Formula, Symmetry, System, Method, Remark, Result, expt.
Sr16BeZn7P16, "P1, No. 1", -, r2SCAN meta-GGA, -, volumetric mass density 3.81 g cm⁻³; ΔE vs. competing phases 5 meV per atom; energy of cohesion 3.53 eV per atom, -
Te7O6F30, "R-3, No. 148", -, HSE06 hybrid DFT, -, calculated min. direct gap 4.77 eV, -
Mg2CdO3, P-3m1, -, r2SCAN meta-GGA, -, volumetric mass density 5.51 g cm⁻³; ΔE vs. competing phases 56 meV per atom; energy of cohesion 4.52 eV per atom, -
NiIn24As7Se48, "P1, No. 1", -, HSE06 hybrid DFT, -, calculated band gap E_g 0.61 eV, -
zeta-Nb2O5, -, -, r2SCAN meta-GGA, -, high-frequency dielectric constant ε_∞ (r2SCAN) 5.53, -
Fe7Ni2, "P-3m1, No. 164", (01-13) surface plane, r2SCAN meta-GGA, on (01−13), DFT-r2SCAN reaction barrier for H2 dissociation starting from the free molecule and clean surface 0 eV, -
Ce2MgSi2, "P4/mbm, No. 127", -, r2SCAN meta-GGA, -, V/N 24.1 Å³ per atom, -
Be32Se31S, "P-43m, No. 215", -, r2SCAN meta-GGA, -, net spin moment 0.00 μB/atom, -
Li2Cd2O3, "R-3m, No. 166", (0001) surface plane, r2SCAN meta-GGA, -, surface formation energy 0.63 J/m², -
K2CO3, "P6_3/mmc, No. 194", -, r2SCAN meta-GGA, -, volumetric mass density 2.35 g cm⁻³; ΔE vs. competing phases 15 meV per atom; energy of cohesion 4.87 eV per atom, "K2CO3 (monoclinic, P21/c): density 2.428 g/cm³ (292 K)"
CaAl2S4, Fddd, -, r2SCAN meta-GGA, -, net spin moment 0.00 μB/atom, -
Sc3SiS2, "Immm, No. 71", (105) surface plane, r2SCAN meta-GGA, -, E_vac − E_F 3.24 eV, -